DFT results

PdTiZn2 in F-43m, cubic, neutral palladium on the zinc site (next to 4 Pd and 4 Zn), supercell size: 32 atoms by HSE06 -> density of states within about 0.4 eV of the Fermi level 0.445 states/eV per atom
AlBaHSn in P3m1, trigonal, neutral missing tin atom, 36-atom host supercell, chemical potentials taken from the elemental phases by HSE06 (remark: doubtful: it includes the strain energy of another functional's geometry) -> formation energy 3.1 eV
S2SnSr in P2_1/m, monoclinic by PBEsol -> electron effective mass 0.24 m_e
Mg2Pt9Sb in P4/mmm, tetragonal, neutral missing platinum atom (site 2 of 4), supercell size: 24 atoms by SOGGA -> density of states within about 0.4 eV of the Fermi level 0.595 states/eV per atom
Co3Ni8 (100) in C2/m, monoclinic, 7.5 Å thick film by PBEsol -> work function 4.8 eV
Mo2NbTi in F-43m, cubic, neutral niobium on the titanium site, supercell size: 32 atoms by r²SCAN -> density of states within about 0.4 eV of the Fermi level 1.014 states/eV per atom
BaCeN2 in P63/mmc, (11-20) surface, 3.6 Å film by HSE06 -> mean distance to the nearest neighbour 2.270 Å, distance between the film's outermost nuclei 2.311 Å, shortest distance between two atoms 2.158 Å
A-type Gd2O3, hafnium on the gadolinium site, 1-in-12 replacement by B1WC (remark: doubtful) -> net spin moment of the cell 77 μB, largest spin moment on one atom 6.834 μB